formula	space group	system	theory	remark	result
LaAsP	P2₁/c	-	r2SCAN+SOC	doubtful: it includes the strain energy of another functional's geometry	heat of formation -1.24 eV/atom
Sr2Ir4ZnSn3	P-4m2	neutral Sn vacancy (4-fold site), 30-atom cell, from the pure elements	r2SCAN+SOC	doubtful: it includes the strain energy of another functional's geometry	formation energy 2.55 eV
beta-NiMn	-	substitutional Si on the Ni site (Si_Ni), 1 out of 16	r²SCAN	-	electronic density of states near the Fermi level (within about 0.4 eV) 0.507 states/eV per atom; spin polarization near the Fermi level -38.97 %; M_tot per cell 75.01 μ_B; max. atomic spin moment m_s 3.871 μ_B
Cd4S3Te	Cm	-	GGA-PBEsol	-	heat of formation -0.54 eV/atom
SrAu₂Sn₂	P4/nmm	(100) slab, 9.3 Å thin film	rMS-RPBEl	doubtful	electronic density of states near the Fermi level (within about 0.2 eV) 0.514 states/eV per atom
ZrTiSi4	P-1	-	HSEsol	-	calculated band gap 0.00 eV
G-phase Ti₆Co₇Al₁₆	-	-	r²SCAN	-	electronic density of states near the Fermi level (within about 0.4 eV) 0.718 states/eV per atom
NiPt	Pmc2₁	substitutional Pd on the Ni site (Pd_Ni) (next to 6 Ni and 6 Pt), 1 out of 12	r²SCAN	-	electronic density of states near the Fermi level (within about 0.4 eV) 0.987 states/eV per atom; spin polarization near the Fermi level -49.02 %; M_tot per cell 14.62 μ_B; max. atomic spin moment m_s 1.059 μ_B
In₂GaP₂Sb	I-4m2	substitutional Cd on the In site (Cd_In), 1 out of 10	GGA-PBEsol	-	substitution energy 0.27 eV
BaSrSn₂Zn₂Sb₄	Cm	-	HSE	doubtful: it includes the strain energy of another functional's geometry	mixing energy relative to BaSnZnSb₂ and SrSnZnSb₂ in the Cmc21 structure 3.017 meV/atom
HfZrAg	P4/mmm	(110) surface, 4.5 Å film	MS0	doubtful: it includes the strain energy of another functional's geometry	surface energy σ 1.77 J/m^2
IrCo₃Te₈	C2/m	-	DFT-LDA	doubtful: it includes the strain energy of another functional's geometry	heat of formation -0.25 eV/atom